We ran ωB97X-D3(BJ) on the transition state of the gas-phase protolysis Al(CH3)3 + CH3CH(CH3)OH → Al(CH3CH(CH3)O)(CH3)2 + CH4 (singlet path) and found that its incipient H–C bond distance is 1.48 Å and its MBO of the forming H–C bond is 0.39.
When an O vacancy with added H and F near the a-Al2O3/a-InGaZnO4 interface (0.7 Å into the amorphous InGaZnO4 from interface 2) is calculated with TASK (remark: one site in one model; shallow levels aren't counted), the stable defect charge from VBM to CBM of amorphous InGaZnO4 is 2 e.
We ran detailed balance with unit sticking on r2SCAN+rVV10//rev-vdW-DF2 on SiCl3N(CH3)2(ads) on CoSi(100) with Co/Si termination (remark: the same calculation in rev-vdW-DF2 missed its lab check on binding energies; an adsorbed state has a lower form, perhaps behind a barrier; the slab's lower magnetic state isn't used) and found that its common logarithm of the desorption rate coefficient k_des in s⁻¹ at 200 °C is 6.0, its common logarithm of the desorption rate coefficient k_des in s⁻¹ at 300 °C is 8.0 and its common logarithm of the desorption rate coefficient k_des in s⁻¹ at 400 °C is 9.4.
We ran scalar-relativistic MP2 on a free pair of neutral calcium atoms (lowest electronic state found, relative to the separate atoms) (remark: not checked against measurements) and found that its interaction energy at a separation of 2.2 Å is 4.132 eV, its interaction energy at a separation of 2.4 Å is 3.132 eV, its interaction energy at a separation of 2.6 Å is 2.286 eV, its interaction energy at a separation of 2.8 Å is 1.651 eV and its interaction energy at a separation of 3 Å is 0.983 eV.
We ran harmonic transition-state theory on rev-vdW-DF2 on cleavage of fluorine from surface-bound AlCl3F, with AlCl3 and F both staying adsorbed, on RuAl(100) terminated by aluminum (remark: this method missed its lab check on barriers) and found that its base-10 logarithm of the forward reaction rate constant in s⁻¹ at 200 °C is 6.2, its base-10 logarithm of the forward reaction rate constant in s⁻¹ at 300 °C is 7.5, its base-10 logarithm of the forward reaction rate constant in s⁻¹ at 400 °C is 8.4 and its log10 of the backward rate constant in site⁻¹ s⁻¹ at 300 °C and unit coverages is 9.6.
We ran CCSD(T)//ωB97X-D3(BJ) on the dissociative attachment process e + Mo(O)HCl → Cl + Mo(O)H⁻ in the gas phase (remark: not checked against measurements; some of this molecule's thresholds have a large triples correction; a ground state's spin is unsure) and found that its thermochemical threshold at 0 K is 3.49 eV.
We ran PW6B95-D3(BJ)//ωB97X-D3(BJ) on an intermediate of the gas-phase ligand exchange NbI5 + AlH(CH3)2 → NbHI4 + Al(CH3)2I (singlet, with both the old and the new bonds) (remark: not checked against measurements) and found that its H − H(separated reactants) at 298 K is -148.1 kJ/mol.
We ran r2SCAN+rVV10 on trifluoroacetylacetone (enol) adsorbed on TiN(111), with a full layer of NH in the places of the next N (coverage 1.08 per nm², intact) (remark: an idealized termination) and found that its surface preparation energy (distortion to the adsorption geometry) is 0.03 eV, its adsorbate preparation energy is 0.03 eV, its adsorbate-surface interaction energy relative to the deformed fragments is -0.73 eV and its non-local dispersion part of the adsorption energy is -0.45 eV.